With r2SCAN+rVV10, we obtain for a zero-bias MIM junction of FE Hf0.5Zr0.5O2(111) (Pca2_1) with Co(0001) on both sides (6 cation planes thick, ordered alloy, hcp Co strained to fit the film, abrupt single-domain model, polarization counted from cubic fluorite, at the interface that the polarization points toward) (remark: not checked against measurements) an interfacial Zr–Co contact density (Zr in the film, Co in the electrode) of 15.5 per nm², a shortest contact distance between film Zr and electrode Co atoms of 2.94 Å and an avg. contact length, film Zr to electrode Co of 3.09 Å.
With binary-encounter-Bethe (BEB) theory on Hartree-Fock orbitals with an ωB97M-V threshold, we obtain for gaseous RuCpCl(CO)2 (name: dicarbonylchloro(cyclopentadienyl)ruthenium) (remark: not checked against measurements; Hartree-Fock's electronic state may differ from DFT's) a total electron impact ionisation cross-section at 70 eV of 22.8 Å², a total electron impact ionisation cross-section at 100 eV of 22.7 Å², a total electron impact ionisation cross-section at 200 eV of 18.5 Å², a total electron impact ionisation cross-section at 500 eV of 11.2 Å² and a total electron impact ionisation cross-section at 1000 eV of 6.84 Å².
With r2SCAN+rVV10 with HSE06 band edges, we obtain for a Na atom occupying a Mo lattice site (Na(Mo)) in 2H-molybdenum disulphide (in the growth that favours it most, with chemical potentials relative to the elements of -1.89 eV for Na and -2.72 eV for Mo) (remark: not checked against measurements) a formation energy in the 0 charge state with the Fermi level at the valence band maximum of 4.73 eV, a formation energy in the -1 charge state with the Fermi level at the valence band maximum of 4.97 eV and an E_form (EF at midgap) of 4.23 eV.
Calculations on one Y atom on free-standing monolayer 1H-MoS2 with O in place of one S of the upper face with RPBE on r2SCAN+rVV10 geometries (remark: the same calculation in r2SCAN+rVV10 missed its lab check) yield a binding strength at the deepest site, measured from the isolated atom (positive if bound) of 2.97 eV, a saddle-point energy for permeation relative to the free atom of 2.15 eV, a lowest-energy-site energy with respect to an adatom on the pristine monolayer of -1.18 eV and an energy relative to an adatom on the pristine sheet at the transition state for passing through of 3.95 eV.
With G0W0 from r2SCAN + r2SCAN+rVV10 relaxation energies, we obtain for a B atom occupying a W lattice site (B(W)) in tungstenite (tungsten disulfide) (space group P63/mmc, no. 194) (remark: not converged with the cell's size; not checked against measurements) an ε(0/1-) − Ev of 0.49 eV and an ε(1-/2-) − Ev of 1.13 eV.
Calculations on the gas-phase dissociative ionization e⁻ + In(hfac) → In + hfac⁺ (rearranged) + 2 e⁻ (hfac: hexafluoroacetylacetonato) with r2SCAN-D4//ωB97X-D3(BJ) (remark: not checked against measurements) yield a reaction threshold energy from thermochemistry at 0 K of 14.34 eV.
With r2SCAN + Boltzmann transport with a constant relaxation time, we obtain for SrTl (space group Pm-3m, no. 221) (r2SCAN structure) (remark: this method missed its lab check on Hall coefficients for a constant mean free path) a low-field ordinary Hall constant at 295 K (positive if hole-like) of 1.08 ×10⁻¹⁰ m³/C.
With r2SCAN on HSE06 geometries, we obtain for Mg on Si's site next to a vacancy of C in 4H-SiC (space group P63mc) (4H polytype, charge -1, spin 1/2, on the hexagonal site of C and the quasi-cubic site of Si, about Cs symmetry, nucleus: Si with 3 C at 1.88 Å, with the most spin) a Voronoi spin population of the atom of 0.396 electrons.
With transition-state theory on rev-vdW-DF2//r2SCAN+rVV10, we obtain for H2 adsorbed on a full inhibitor layer of pivalic acid (bound by tBuCOOH + OH* → C5H9O2* + H2O; 3.6 per nm²) on non-crystalline Al2O3 with 7.2 surface OH groups per square nanometer (1.11 nm² cell, gas at 10 Pa) (remark: r2SCAN+rVV10 missed its lab check on layers' densities and losses; one patch of a glass that a learned potential made; the slab has a lower form) a log10 of the equilibrium fractional coverage by the intact molecule at 250 °C, ignoring reactions of -7.1.
With detailed balance with unit sticking on r2SCAN+rVV10//rev-vdW-DF2, we obtain for SiCl2 on the Ni/Si-terminated NiSi(010) surface (b < a < c setting) (remark: the same calculation in rev-vdW-DF2 missed its lab check on binding energies) a log10 k_des (s⁻¹) at 200 °C of -15.8, a log10 k_des (s⁻¹) at 300 °C of -10.1 and a log10 k_des (s⁻¹) at 400 °C of -6.1.
Calculations on an unsupported (111) film with a thickness of 3.07 nm, made of CoSi2 (cobalt disilicide) (space group Fm-3m, no. 225) (30 atomic layers, both faces Si-terminated and cut 0.77 Å above the next Co layer, with 8.2 H atoms/nm² adsorbed in an ordered layer on the top face, 300 K, current along [10-1]) with PBEsol on rescaled r2SCAN geometries (remark: not checked against measurements) yield a Sharvin conductance per unit width with EF shifted by -0.2 eV of 30.0 G₀/nm, a Sharvin conductance per unit width with EF shifted by -0.1 eV of 28.6 G₀/nm, a Sharvin conductance per unit width with EF shifted by +0.1 eV of 27.0 G₀/nm and a Sharvin conductance per unit width with EF shifted by +0.2 eV of 25.3 G₀/nm.
With rev-vdW-DF2, we obtain for the surface dissociation step CH2CC* + * → CHCC* + H* on Co/Si-terminated CoSi(100) a C-H bond length in the transition state (breaking bond) of 1.51 Å, a transition-state imaginary-mode wavenumber with immobile slab atoms, sign dropped of 729 1/cm, a q_ads(TS), net Bader charge of -2.15 e and a ZPE correction to the forward barrier of -0.12 eV.
Calculations on a Si atom occupying a Zr lattice site (Si(Zr)) in monoclinic zirconium dioxide (space group P21/c, no. 14) (net spin 1 μB at charge +1 and 0 μB at charge 0, in a metastable form at charge +1) with DD-r2SCAN (remark: the host also self-traps holes; from an extrapolated curve; such barriers missed their lab check, and real ones can be far lower) yield a classical h⁺ capture barrier (CCD curve crossing, q_initial = 0) of 0.01 eV and a Marcus barrier height for hole trapping at the defect with charge 0 of 0.02 eV.
With optB88-vdW//rev-vdW-DF2, we obtain for the surface dissociation step CH3CH(CH2)CH3* + * → CH3C(CH2)CH3* + H* on Al/Rh-terminated RhAl(110) (remark: the same calculation in rev-vdW-DF2 missed its lab check) an intrinsic activation energy of the surface step, from the adsorbed reactant of 0.54 eV.
With TASK on r2SCAN+rVV10 geometries, we obtain for 2H-MoTe2:Nb (P63/mmc, [Nb] = 4.1×10²⁰ cm⁻³, 3.12% of Mo sites) (bulk layered crystal, periodic array of neutral dopants, at the undoped r2SCAN+rVV10 lattice, no spin-orbit coupling) (remark: the same calculation in HSE06 missed its lab check; the sampled k-points may miss some valleys) a shift of the absorption edge to higher energy of 0.033 eV, a hole optical mass of 1.11 mₑ and a ħω_p of 0.710 eV.
Calculations on gaseous Mo(EtCp) (name: (ethylcyclopentadienyl)molybdenum) with ωB97M-V//ωB97X-D3(BJ) yield a positive-ion energy change on relaxing from the neutral's geometry (ion undergoes rearrangement) of -0.48 eV and a ΔE for anion relaxation from the neutral equilibrium structure of -0.17 eV.
Calculations on Ca/Si co-substituted GaN in the layered hexagonal phase, kept flat, with cation-site fractions of 12.5% and 12.5%, respectively (stress-free, one quasi-random Ga36Ca6Si6N48 cell) with r2SCAN (remark: not checked against measurements) yield a lattice parameter a of 3.383 Å and a lattice constant c of 4.647 Å.
With HSE06 on r2SCAN geometries, we obtain for an O atom (bonded to 2 In and 2 Zn at 2.05 to 2.18 Å) in a-InGaZnO (In:Ga:Zn = 3:1:2) (defect-free, quenched sample 4) (remark: such values missed their lab check; a learned potential made the glass) a C_Q (e²qQ/h) of ¹⁷O of -1.64 MHz.
Calculations on SrAs3 (strontium triarsenide) (space group C2/m, no. 12) (r2SCAN structure, axes c < b < a) with LAK + Boltzmann transport with a constant relaxation time (remark: the same calculation in r2SCAN missed its lab check on Hall coefficients for a constant mean free path; without dispersion, so weakly bound layers or chains may lie too far apart; its Fermi surface is small, so slight doping could change this greatly; the mean Hall coefficient's sign depends on the scattering that is assumed; so anisotropic that a polycrystal's value can lie far from the mean) yield a 295 K ordinary Hall coeff. (low field, avg. over directions, − for electrons, + for holes) of -2790 ×10⁻¹⁰ m³/C.
With PBEsol on HSE06 geometries, we obtain for a Cu atom occupying a Zn lattice site (Cu(Zn)) in wurtzite zinc oxide (charge 0, spin 1/2, about Cs symmetry, nucleus: Cu with 4 O at 1.89 to 2.01 Å, part of the defect and with the most spin) (remark: transition-metal guests' couplings missed their lab check; not a gapped ground state in this method; much of the isotropic part may be the PAW potential's error; its structure isn't quite that of the measured centre; the orbital term is left out, and may be large) an isotropic ⁶³Cu HFCC of -158 MHz.
Calculations on wurtzite-structure Al0.75Sc0.25N with 16.7% of its cation sites occupied by La ((0001) film at +1% biaxial strain, one quasi-random Al28Sc12La8N48 cell, uniform polarization reversal through the layered hexagonal structure) with r2SCAN+rVV10 (remark: not checked against measurements) yield an activation barrier for ferroelectric switching of 263.5 meV per formula unit, a ΔE(reversed − initial), same dopant site occupancy of -6.6 meV per formula unit and a half the switched polarization along c of 98.7 μC/cm².
Calculations on HF on fluorinated bixbyite Y2O3(111) (9.3 F/nm²) (coverage 0.52 per nm², reacted: split into F (on Y) and H (on O), 1 F-H bond opened) with rev-vdW-DF2//r2SCAN+rVV10 (remark: not checked against measurements; one of several forms of this termination; other products may be lower) yield a reaction energy for chemisorption from the gas, with reaction at the surface (negative = exothermic) of -1.41 eV.
With r2SCAN, we obtain for an O atom (bonded to 2 Ga and 2 Zn; 3.65 Å from the defect) at interstitial H (charge -1; as H on metal; nearest metals Zn at 1.6 Å, Ga at 2.4 Å, Zn at 2.8 Å, Zn at 2.9 Å and Zn at 3.0 Å) in a-InGaZnO (In:Ga:Zn = 1:3:6) (remark: not checked against measurements; a learned potential made the glass; usually not the lowest form at this charge; without the cell's charged background, about 0.2 eV higher per unit of positive charge; with the core hole its sign may differ) an initial-state O 1s binding energy relative to the average for oxygen in the defect-free film of 0.52 eV and an initial-state ΔBE(O 1s) vs. the same atom without the defect of -0.04 eV.
With optB88-vdW//rev-vdW-DF2, we obtain for an adlayer of IrCp on Si-terminated IrSi(011) (axes b < a < c) (1.57 nm² cell) (remark: not checked against measurements) a mean energy of formation per adsorbate from Ir(s), CH4(g) and H2(g) at 0.6 per nm² of 4.86 eV, a mean energy of formation per adsorbate from Ir(s), CH4(g) and H2(g) at 1.3 per nm² of 4.83 eV, a mean energy of formation per adsorbate from Ir(s), CH4(g) and H2(g) at 1.9 per nm² of 4.78 eV, a mean energy of formation per adsorbate from Ir(s), CH4(g) and H2(g) at 2.5 per nm² of 4.72 eV, a mean energy of formation per adsorbate from Ir(s), CH4(g) and H2(g) at 3.2 per nm² of 5.05 eV and a mean energy of formation per adsorbate from Ir(s), CH4(g) and H2(g) at 3.8 per nm² of 5.39 eV.